Computed values

rutile tin dioxide [P42/mnm, No. 136], substitutional carbon impurity at the tin site
functional: r2SCAN with HSE06 band edges
zero phonon line (electron capture at charge +1): 1.55 eV
relaxation energy (electron capture at charge +1): 0.69 eV
mean phonon energy (electron capture at charge +1): 63 meV
lower bound on the Huang Rhys factor (electron capture at charge +1): 11.1
classical barrier to nonradiative capture (electron capture at charge +1): 0.26 eV
emission width at 300 K (electron capture at charge +1): 0.54 eV